Simulation summary

At the a mean-field microkinetic model on r²SCAN+rVV10//rev-vdW-DF2 (worse than guessing on published processes) level, the RuCl4/HCHO thermal ALD process for Ru on Ru(0001) (doses: 10 Pa for 2 s then 100 Pa for 10 s, with 5 s purges) (remark: this model missed its lab check; the precursor may be bound too weakly, as this method favours another spin; self-limited growth) shows a net growth per cycle (GPC) of Ru at 300 °C of 2.2 atoms/nm².